one Mg adatom on bare c-TaN(100) (distorted) | r2SCAN+rVV10 (remark: this method missed its lab check on barriers; the slab's magnetism may be an artefact; a soft, vacancy-free slab, unlike the real crystal) | adatom migration barrier for hopping in the most favorable direction: 0.379 eV | E<sub>d</sub> (hopping, second easiest direction): 0.460 eV
a single Al adatom on Ag(110) | r2SCAN+rVV10 (remark: this method missed its lab check on barriers) | adatom migration barrier for hopping in the most favorable direction: 0.211 eV | E<sub>d</sub> (hopping, second easiest direction): 0.957 eV | exchange diffusion barrier with a surface atom: 0.174 eV
a single Ag adatom on two layers of pseudomorphic Ag on Mo(110) | RPBE (remark: not checked against measurements; the search for paths was incomplete; a lower route may have been missed; probably depends on the cell's size; the added element's arrangement is assumed) | adatom migration barrier for hopping in the most favorable direction: 0.158 eV
Sb/TiN(111) (Ti-terminated, clean), single adatom | rev-vdW-DF2 (remark: the same calculation in r2SCAN+rVV10 missed its lab check on barriers; the search for paths was incomplete; the program warned about an electronic state) | adatom migration barrier for hopping in the most favorable direction: 0.087 eV
single copper atom on the (100) face of niobium | RPBE (remark: the same calculation in r2SCAN+rVV10 missed its lab check on barriers) | adatom migration barrier for hopping in the most favorable direction: 0.541 eV | exchange diffusion barrier with a surface atom: 1.038 eV
single tin atom on the (0001) face of osmium | DFT-PBEsol (remark: the same calculation in r2SCAN+rVV10 missed its lab check on barriers) | adatom migration barrier for hopping in the most favorable direction: 0.119 eV
a single Ag adatom on Ru(10-10) | DFT-PBEsol (remark: the same calculation in r2SCAN+rVV10 missed its lab check on barriers) | adatom migration barrier for hopping in the most favorable direction: 0.165 eV | E<sub>d</sub> (hopping, second easiest direction): 0.665 eV
atomic Co on a single ZrS<sub>2</sub> sheet (1T polytype, isolated adatom) | DFT-PBEsol (remark: the same calculation in r2SCAN+rVV10 missed its lab check on barriers) | adatom migration barrier for hopping in the most favorable direction: 1.264 eV
single nickel atom on the (0001) face of hafnium | RPBE (remark: the same calculation in r2SCAN+rVV10 missed its lab check on barriers; the slab's magnetism may be an artefact) | adatom migration barrier for hopping in the most favorable direction: 0.243 eV
single Ir adatom on monolayer h-BN under 1.5% of biaxial tension | rev-vdW-DF2 (remark: the same calculation in r2SCAN+rVV10 missed its lab check on barriers; functionals disagree on its spin) | adatom migration barrier for hopping in the most favorable direction: 0.415 eV
lone Pt atom adsorbed on Au(111) with both in-plane lattice constants expanded by 3% | RPBE (remark: not checked against measurements) | adatom migration barrier for hopping in the most favorable direction: 0.181 eV | exchange diffusion barrier with a surface atom: 0.379 eV
one adsorbed Ti atom on a (110)-oriented W substrate compressed by 1.5% along both in-plane directions | r2SCAN+rVV10 (remark: not checked against measurements) | adatom migration barrier for hopping in the most favorable direction: 0.473 eV